Simulation summary

According to HSE06 on r²SCAN geometries, a hydroxyl's H at interstitial H (charge +1) in amorphous In-Zn oxide (In:Zn = 1:1) (remark: such values missed their lab check, which had only other elements; a learned potential made the glass; some sites aren't minima in HSE06; some sites include a lasting rearrangement of the glass) has an absolute ²H quadrupole coupling constant C_Q, averaged over 28 sites of 0.216 MHz, a minimum magnitude of the ²H quadrupolar coupling constant C_Q over 28 sites of 0.086 MHz, a largest absolute ²H quadrupole coupling constant C_Q among 28 sites of 0.297 MHz, a standard deviation (1σ) of the magnitude of the ²H quadrupolar coupling constant C_Q over 28 sites of 0.057 MHz, an unsigned quadrupolar coupling C_Q of the ²H nucleus, average of the 9 sites where its oxygen atom has bonds to 2 In and 1 Zn of 0.207 MHz and a mean magnitude of the nuclear quadrupole coupling constant C_Q of ²H over the 8 sites whose O is bonded to 3 In of 0.213 MHz.
According to LAK on r²SCAN geometries, an H on metal at an O vacancy holding two H (charge +2) in amorphous oxide of Ga and Zn in the atomic ratio 5:1 (remark: such values missed their lab check, which had only other elements; a learned potential made the glass) has an absolute ²H quadrupole coupling constant C_Q, averaged over 8 sites of 0.088 MHz, a minimum magnitude of the ²H quadrupolar coupling constant C_Q over 8 sites of 0.071 MHz, a largest absolute ²H quadrupole coupling constant C_Q among 8 sites of 0.108 MHz and a standard deviation (1σ) of the magnitude of the ²H quadrupolar coupling constant C_Q over 8 sites of 0.014 MHz.